Simulation summary

| crystal | symmetry | case | method | surface energy γ [J/m2] |
|---|---|---|---|---|
| Ca4Sn3Te7 | I4/mmm | (110) surface | r²SCAN+rVV10 | 0.39 |